With HSE06 + one-dimensional multiphonon theory, we obtain for F on O's site next to interstitial H in monoclinic HfO2 (P21/c) (on the O site with 3 Hf neighbours at a mean 2.08 Å, net spin 1 μB at charge +1 and 0 μB at charge 0, in a metastable form at charge +1) (remark: one charge is never the lowest (negative U); one vibration describes it poorly; other routes probably dominate; depends on where the coupling is taken; such values missed their lab check badly, and real capture can be far faster) an electron capture cross-section σ$_n$ at 300 K via direct multiphonon emission, defect charge q = +1 before capture of 8.6e-16 cm², an electron capture cross-section σ$_n$ at 150 K via direct multiphonon emission, defect charge q = +1 before capture of 3.5e-16 cm², an electron capture cross-section σ$_n$ at 450 K via direct multiphonon emission, defect charge q = +1 before capture of 2.1e-15 cm², an electron trapping coefficient at 300 K via direct multiphonon emission, trap charge state +1 prior to capture of 8e-09 cm³/s and an E$_σ$ for electron capture near 300 K, initial charge state q = +1 of 0.05 eV.
Calculations on the vacancy–chlorine complex (v$_{C}$–Cl$_{C}$) in 4H-silicon carbide (#186) (on two quasi-cubic C lattice sites, total spin moment 0 μB in the +3 charge state and 1 μB in the +2 charge state, a metastable rather than ground state in the +3 charge state) with HSE06 + one-dimensional multiphonon theory (remark: the repulsion is overstated; such values missed their lab check badly, and real capture can be far faster) yield a hole trapping cross-section at 300 K, direct multiphonon mechanism, trap charge +2 before capture of 1.7e-20 cm², a hole trapping cross-section at 150 K, direct multiphonon mechanism, trap charge +2 before capture of 4.6e-22 cm², a hole trapping cross-section at 450 K, direct multiphonon mechanism, trap charge +2 before capture of 1e-19 cm², a direct multiphonon rate coefficient for hole capture at T = 300 K into the defect with initial charge q = +2 of 1.5e-13 cm³/s and a thermal activation energy of σ$_p$ near 300 K, hole capture by the defect in charge state +2 of 0.12 eV.
Calculations on an arsenic dopant on a nitrogen site in beta-silicon nitride (N site with 3 Si ligands, mean bond length 1.74 Å, net spin moment 1 μB when the charge is -1 and 0 μB when it is -2, metastable geometry at charge -2) with r2SCAN + one-dimensional multiphonon theory with HSE06 coupling (remark: one charge is never the lowest (negative U); such values missed their lab check badly, and real capture can be far faster) yield an electron capture cross-section σ$_n$ at 300 K via direct multiphonon emission, defect charge q = -1 before capture of 3e-20 cm².
With HISS + one-dimensional multiphonon theory with HSE06 coupling, we obtain for a carbon dopant on a silicon site in α-quartz silica (#154) (overall spin moment 1 μB when the defect charge is -1, 0 μB when it is -2) (remark: it has rearranged away from the named sites; one charge is never the lowest (negative U); the same atoms are lower as another defect; the repulsion is overstated; depends on where the coupling is taken; such values missed their lab check badly, and real capture can be far faster) an electron capture cross-section σ$_n$ at 300 K via direct multiphonon emission, defect charge q = -1 before capture of 3.1e-22 cm².
With DD-r2SCAN + one-dimensional multiphonon theory with HSE06 coupling, we obtain for Ga on N's site in wurtzite GaN (P63mc) (net spin 1 μB at charge +3 and 2 μB at charge +2, in a metastable form at charge +2) (remark: one charge is never the lowest (negative U); one vibration describes it poorly; from an extrapolated curve; other routes probably dominate; depends on where the coupling is taken; such values missed their lab check badly, and real capture can be far faster) an electron capture cross-section σ$_n$ at 300 K via direct multiphonon emission, defect charge q = +3 before capture of 6.2e-22 cm².
Calculations on a substitutional cobalt impurity in silicon (overall spin moment 2 μB when the defect charge is -1, 3 μB when it is -2) with HISS + one-dimensional multiphonon theory with HSE06 coupling (remark: such values missed their lab check badly, and real capture can be far faster) yield an electron capture cross-section σ$_n$ at 300 K via direct multiphonon emission, defect charge q = -1 before capture of 2.1e-19 cm².